Calculated properties

HSE06 on r2SCAN geometries gives an O atom (bonded to 2 Ga and 1 Zn; 3.88 Å from the defect) at an O vacancy holding one H (charge -1; as H on metal; the missing O was bonded to 2 In and 1 Zn; nearest metals In at 2.0 Å, In at 2.1 Å, Zn at 2.4 Å, Ga at 2.8 Å and Ga at 2.9 Å) in amorphous InGaZnO4 (remark: such values missed their lab check; a learned potential made the glass; metals trap two of the electrons, and in HSE06 such forms are almost never as stable as charge +1) a ¹⁷O QCC (C_Q) of 4.31 MHz.